Calculated properties

Formula; Case; Functional; Cu 2p3/2 BE (vs. EF, one-point calibration to experiment) [eV]; XPS chemical shift of Cu 2p3/2 from the substrate component [eV]; Initial-state part of BE(Cu 2p3/2) − BE(substrate Cu 2p3/2) [eV]; Final-state relaxation term in BE(Cu 2p3/2) − BE(substrate Cu 2p3/2) [eV]
bare Cu(100); "surface Cu atom (bonded to 8 Cu, and to O of the adsorbate; 0.1 Å above the adsorbate-free surface's top heavy atom; one of 4 alike) beside adsorbed atomic O, coverage 0.99 per nm²"; r2SCAN ΔSCF on r2SCAN+rVV10 geometries; 932.32; -0.48; -0.53; 0.05